Simulation summary

SnGe4Si7 in Cm was studied in PET-OMat-S (machine-learned potential), where its lowest zone-centre optic mode frequency (negative when imaginary) equals 61.43 1/cm.